First-principles data

Formula, Space group, Functional, Remark, Highest-frequency Γ mode without LO–TO splitting [cm⁻¹]
OsSi4As4, P1, PET-OMAD-S (machine-learned potential), without LO-TO splitting, 446